{"formula": "W3MoCu2Al10", "sg": "P4/mmm", "case": "+0.5% biaxial strain in the (001) plane", "xc": "PET-OMat-S (machine-learned potential)", "energy relative to the unstrained cell [meV/atom]": 0.802, "mean in-plane stress, positive in tension [GPa]": 1.730}